Computed values

DFT-LDA predicts that a sheet of MoSSe (remark: doubtful) has a harmonic average of the effective mass of holes over crystal directions of 0.592 m_e.

rSCAN predicts that a sheet of Ga6Te2Se3S (remark: doubtful: it includes the strain energy of another functional's geometry) has a ΔHf of -0.6 eV/atom.